First-principles data

crystal, symmetry, theory, remark, result
orthorhombic PrFe₂B₆, Cmmm, PBE, 4f moments left out, maximum atomic magnetic moment μ_max 1.22 Bohr magnetons; net magnetization 0.00 T; modulus of the electron spin polarization P(EF) 0.0 %; E(lowest non-FM order) − E(FM) -19 meV per magnetic atom
MnCo2B, Pnma, PBE, -, maximum atomic magnetic moment μ_max 2.60 Bohr magnetons; net magnetization 1.52 T; modulus of the electron spin polarization P(EF) 21 %; E(lowest non-FM order) − E(FM) 68 meV per magnetic atom
orthorhombic Fe₂V₃O₈, Cmc2₁, r2SCAN+U+rVV10, -, maximum atomic magnetic moment μ_max 3.97 Bohr magnetons; net magnetization 0.00 T; E(lowest non-FM order) − E(FM) -42 meV per magnetic atom
orthorhombic Mn₂Co₂GeSi, Pmc2₁, r2SCAN, -, maximum atomic magnetic moment μ_max 3.50 Bohr magnetons; net magnetization 1.24 T; modulus of the electron spin polarization P(EF) 70 %
orthorhombic Pd₂F₅, C222₁, r2SCAN, -, maximum atomic magnetic moment μ_max 1.31 Bohr magnetons; net magnetization 0.00 T
CoCr5S8, I-4m2, r2SCAN, -, maximum atomic magnetic moment μ_max 3.17 Bohr magnetons; net magnetization 0.61 T; E(lowest non-FM order) − E(FM) -46.8 meV per magnetic atom
orthorhombic U₂TeSe₂, Pnma, r2SCAN+rVV10, -, maximum atomic magnetic moment μ_max 2.68 Bohr magnetons; net magnetization 0.00 T; modulus of the electron spin polarization P(EF) 0.0 %; E(lowest non-FM order) − E(FM) -10 meV per magnetic atom
orthorhombic NiVSe, Pnma, PBE, -, maximum atomic magnetic moment μ_max 1.65 Bohr magnetons; net magnetization 0.00 T; modulus of the electron spin polarization P(EF) 0.0 %; E(lowest non-FM order) − E(FM) -40 meV per magnetic atom